We ran r²SCAN+rVV10 on RbNaCdSe2 in #156 and found that its calculated density is 4.29 g/cm³, its energy above the lowest-energy combination of other phases is 22 meV per atom and its cohesive energy is 2.85 eV/atom.
When Y2Rh2B in #15 (non-spin-polarized) is calculated with r2SCAN, the calculated density is 7.26 g/cm³, the cohesive energy is 5.70 eV/atom and the total density of states (TDOS) at E_F is 0.37 per eV per atom.
We ran r2SCAN on Mg2RuH4 in #63 and found that its calculated density is 3.66 g/cm³, its energy above the lowest-energy combination of other phases is -35 meV per atom and its cohesive energy is 3.12 eV/atom.
We ran r²SCAN+U on Cs3NiO2(O2) in #2 and found that its calculated density is 4.79 g/cm³ and its energy above the lowest-energy combination of other phases is 34 meV per atom.
When LuAgSe2 in #19 is calculated with r2SCAN, the calculated density is 7.65 g/cm³, the energy above the lowest-energy combination of other phases is 6 meV per atom and the cohesive energy is 4.42 eV/atom. As measured, it has a density of 7.64 g/cm³ (orthorhombic, AgErSe2 type, X-ray density).
We ran r2SCAN on Sr2GdBiO6 in P21/c and found that its calculated density is 7.00 g/cm³, its energy above the lowest-energy combination of other phases is -42 meV per atom and its cohesive energy is 5.32 eV/atom.
When CrOsO4 in #65 is calculated with r2SCAN, the calculated density is 8.27 g/cm³, the cohesive energy is 5.50 eV/atom and the total density of states (TDOS) at E_F is 0.34 per eV per atom.
When Zn2NCl in #33 is calculated with rev-vdW-DF2, the calculated density is 4.38 g/cm³ and the energy above the lowest-energy combination of other phases is -96 meV per atom.